Calculations on the (11-20) surface of Ti2VC (P63/mmc) (4.4 Å film) with HSEsol (remark: doubtful: it includes the strain energy of another functional's geometry) yield a surface energy of 2.45 J/m².
With PBEsol, we obtain for a (110) slab of MgZrN2 (No. 141) (slab thickness = 7.9 Å) a surface energy of 2.73 J/m².